First-principles data

PBEsol gives Ni2PdSc3 in P4/mmm a density of states within about 0.2 eV of the Fermi level of 0.607 states/eV per atom, a shear modulus (Hill average) of 44.10 GPa, a Young's modulus (Hill average) of 118.0 GPa, an elastic constant C11 of 168.6 GPa, an elastic constant C12 of 90.99 GPa and an elastic constant C13 of 100.7 GPa. r²SCAN+rVV10 gives the point defect O_{H} in a sheet of LuHCl (1 in 8) (remark: doubtful) a work function of 3.70 eV. r²SCAN+rVV10 gives a (100) slab of CrNa2KO4 in I-42m (8.6 Å film) (remark: doubtful: it includes the strain energy of another functional's geometry) a surface energy of 0.64 J/m². r2SCAN predicts that ZnNiIrY2 in Imm2 has a lattice constant a of 4.166 Å, a lattice constant b of 8.253 Å, a lattice constant c of 5.583 Å, a density of 8.549 g/cm³, a mean distance to the nearest neighbour of 2.654 Å and a mean distance from Ni to its 10 nearest neighbours of 2.828 Å. PBEsol gives a (110) slab of CuAg9 in P4/m (18.0 Å film) a surface energy of 1.29 J/m². HSE06+D3(BJ) gives an isolated sheet of AsP3 in Pm (2 layers) a theoretical band gap of 1.83 eV. r2SCAN predicts that the point defect V_{Cl}^{0} (4-fold site) in a sheet of ZnLiCl3 (40-atom cell) (remark: doubtful) has an electron affinity of 3.74 eV. PBEsol predicts that RuCaSr2O6 in Fm-3m (remark: not the ground state) has a density of states within about 0.4 eV of the Fermi level of 0.388 states/eV per atom, a spin polarisation near the Fermi level of 50.95 %, a shear modulus (Hill average) of 36.58 GPa, a Young's modulus (Hill average) of 99.99 GPa, an elastic constant C11 of 255.9 GPa and an elastic constant C12 of 59.49 GPa. r2SCAN predicts that a (001) slab of cobalt diselenide (CoSe2) in Fd-3m (7.2 Å film) has a work function of 5.23 eV. SCAN+rVV10 predicts that In3ZnBa in I4mm has a theoretical band gap of 0.00 eV. TM predicts that tetragonal Cu3AsS4 has a density of states within about 0.4 eV of the Fermi level of 0.203 states/eV per atom. r²SCAN+rVV10 predicts that FeV11 in Immm has a volume of 12.8 Å³ per atom. r2SCAN gives Li11PbNb4O16 in P2 a largest spin moment on one atom of 0.491 μB. HSE06 gives BiAs3Se6 in P2_1/m (remark: doubtful: it includes the strain energy of another functional's geometry) a formation energy of -0.14 eV per atom. HSE06 predicts that the point defect Mg_{Nb}^{0} (6-fold site) in Nb2Mg2O7 in P-1 (44-atom cell) has a mean outward shift of the defect site's first shell of neighbours of 0.016 Å and a largest shift of a host atom of 0.496 Å. rev-vdW-DF2 predicts that ordered Nb3Se0.5S1.5 in Amm2 has a volume of 17.9 Å³ per atom. r²SCAN+D4 predicts that a (100) slab of AlAg8 in I4/mmm (8.5 Å film) (remark: doubtful: it includes the strain energy of another functional's geometry) has a surface energy of 1.29 J/m². r²SCAN+SOC gives a neutral Hf vacancy (next to 3 C and 3 N) in Hf6C3N2O in P-1 (36-atom cell, from the pure elements) (remark: doubtful: it includes the strain energy of another functional's geometry) a formation energy of 4.23 eV. r2SCAN gives Nb3TiC3 in R3m a formation energy of -0.71 eV per atom. r²SCAN+rVV10 gives a (100) slab of FeZr2Si2 in P4/mbm (6.1 Å film) a work function of 3.63 eV. HSE06 predicts that Al4InN4Sb in I-4 has a lattice constant a of 7.477 Å, a lattice constant c of 4.980 Å, a density of 4.777 g/cm³, a mean distance to the nearest neighbour of 2.006 Å and a mean distance from Sb to its 4 nearest neighbours of 2.507 Å. PBEsol gives Li substituting for Zn in a sheet of ZnMoO4 (1 in 6) (remark: doubtful) a work function of 7.90 eV. PET-OMAD-S (machine-learned potential) predicts that the point defect Sc_{Hf} in ordered Hf0.5Ti0.5Ga in P4/mmm (1 in 8) has a substitution energy of -0.18 eV. r²SCAN+SOC predicts that the (100) surface of SrAg2Al2 in I4/mmm (6.5 Å film) has a density of states within about 0.2 eV of the Fermi level of 0.438 states/eV per atom.